First-principles data

[first-order quasi-harmonic phonons in HSE06 (with r²SCAN's k-mesh correction)] RuPdAs₆ in #201: volume at 300 K with vibrations by HSE06 = 19.35 Å³ per atom, share of the positive part of the expansion at 300 K that modes with a negative Grüneisen parameter cancel, by HSE06 = 0.00 %
[G0W0 with spin-orbit coupling] MgBe₃Te₄ in #115: calculated band gap = 3.07 eV
[DFT (PBEsol)] SrCu₂Al₂Si in #65: volume = 16.9 Å³ per atom
[r²SCAN+U] Ni₄Nb₂O₉ in #165: density = 5.91 g/cm³, energy above competing phases = 22 meV/atom
[DFT (r2SCAN)] Ga₄SiSe₄ in #82, (210) facet: surface energy = 0.60 J/m²
[hybrid DFT (HSE06)] BaCu₂O₄ in #69, temperature: 300: lattice thermal conductivity in its best direction at 300 K by the Boltzmann equation in HSE06 = 34.71 W/(m K), mean lattice thermal conductivity with one isotope of each element at 300 K by the Boltzmann equation in HSE06 = 14.53 W/(m K), share of the heat-carrying phonons' scattering that is by four-phonon collisions at 300 K by the Boltzmann equation in HSE06 = 11.9 %, free path beyond which half of the heat is carried at 300 K by the Boltzmann equation in HSE06 = 16.1 nm, lattice thermal conductivity along a at 300 K by the Boltzmann equation in HSE06 = 4.64 W/(m K), lattice thermal conductivity along b at 300 K by the Boltzmann equation in HSE06 = 34.71 W/(m K)
[Boltzmann equation in the hybrid HSE06] Tl₃AsO₄ (thallium(I) arsenate) in #173, temperature: 300 (remark: relaxed again to a volume 10% larger than its try's): mean width of the phonons, as a share of their frequency, at 300 K by the Boltzmann equation in HSE06 = 8.87 %
[DFT (r2SCAN)] K₃Ba₄AgZr₄Nb₄O₂₄ in #215: volume = 13.8 Å³ per atom
[DFT (r2SCAN)] Pb₄Sn₂TaAsO₁₃ in #31: magnetic moment = 0.00 μB per atom
[DFT (r2SCAN)] Ho₂Ir in #62: spin polarisation of the current, negative for the minority spin = 0.00 %, lowest plasma frequency of any direction = 2.04 eV, highest plasma frequency of any direction = 3.71 eV, resistivity times mean free path = 18.9 10⁻¹⁶ Ω m², resistivity times mean free path, along the best axis = 11.6 10⁻¹⁶ Ω m², resistivity times mean free path, along the worst axis = 35.1 10⁻¹⁶ Ω m²
[hybrid DFT (HSE06)] K₄ZnSeS₂ in #2: magnetic moment = 0.00 μB per atom
[DFT (r2SCAN)] AlB3O6 in Pnma: formation energy = -2.60 eV per atom